Computed values

When orthorhombic Y2IrPdSi4 (space group No. 38) is calculated with r2SCAN, the mean ε2 over 800–2500 nm (interband only, no Drude term) is 29.